{"formula": "tetragonal ordered Ge2.5Si0.5N4", "sg": "I-4, tetragonal", "xc": "PBE", "remark": "doubtful", "directionally averaged hole effective mass (harmonic mean) [m_0]": 1.458}